DFT results

Compound & Space group & System & Method & Remark & Result \\
\hline
maslovite (BiPtTe) & - & r2SCAN lattice parameters and atomic positions & r²SCAN & without dispersion, so weakly bound layers or chains may lie too far apart & ballistic conductance per unit area across the (001) plane 0.401 ×10¹⁵ S/m²; ballistic conductance per unit area across the (110) plane 0.373 ×10¹⁵ S/m²; ballistic conductance per unit area across the (111) plane 0.377 ×10¹⁵ S/m² \\
Ta2Co & I4/mcm & r2SCAN lattice parameters and atomic positions & r2SCAN + SOC & - & ballistic conductance per unit area across the (001) plane 0.538 ×10¹⁵ S/m²; ballistic conductance per unit area across the (100) plane 0.545 ×10¹⁵ S/m²; ballistic conductance per unit area across the (110) plane 0.558 ×10¹⁵ S/m²; ballistic conductance per unit area across the (101) plane 0.561 ×10¹⁵ S/m²; ballistic conductance per unit area across the (111) plane 0.573 ×10¹⁵ S/m² \\
Zr5Rh2In4 & Pbam & r2SCAN-relaxed structure, c < a < b & HSE & - & ballistic conductance per unit area across the (001) plane 0.361 ×10¹⁵ S/m²; ballistic conductance per unit area across the (100) plane 0.109 ×10¹⁵ S/m²; ballistic conductance per unit area across the (010) plane 0.0696 ×10¹⁵ S/m²; ballistic conductance per unit area across the (110) plane 0.104 ×10¹⁵ S/m²; ballistic conductance per unit area across the (101) plane 0.333 ×10¹⁵ S/m²; ballistic conductance per unit area across the (011) plane 0.355 ×10¹⁵ S/m² \\
Pt5ZnP & P4/mmm & r2SCAN structure & r²SCAN & - & ballistic conductance per unit area across the (001) plane 0.487 ×10¹⁵ S/m²; ballistic conductance per unit area across the (100) plane 0.495 ×10¹⁵ S/m²; ballistic conductance per unit area across the (110) plane 0.498 ×10¹⁵ S/m²; ballistic conductance per unit area across the (101) plane 0.505 ×10¹⁵ S/m²; ballistic conductance per unit area across the (111) plane 0.507 ×10¹⁵ S/m² \\